First-principles data

We ran RPBE on a single Fe adatom at an A step (with a square microfacet) of Ag(111) (remark: the same calculation in r2SCAN+rVV10 missed its lab check on barriers) and found that its hopping barrier on the upper terrace is 0.075 eV, its hopping barrier along the step's foot is 0.325 eV, its barrier for descending the step by a hop, from its upper edge is 0.448 eV, its Ehrlich-Schwoebel barrier by a hop (descent saddle less terrace saddle) is 0.381 eV, its barrier for descending the step by exchange, from its upper edge is 0.162 eV and its Ehrlich-Schwoebel barrier by exchange (descent saddle less terrace saddle) is 0.094 eV.